gaseous SnCl4(PH3)⁻, doublet, anion of: tetrachloro(phosphine)tin by ωB97X-D3(BJ) -> largest chlorine–tin–phosphorus bond angle 169 °